Compound, Symmetry, Case, Functional, Remark, Total hafnium spin population [electrons], Total oxygen spin population [electrons]
HfO2, Pca21, "vacancy of Hf, charge -3, spin 1/2, about C1 symmetry", HSE06, this charge is never the stable one; the electron may be partly the host's own, -0.02, 1.02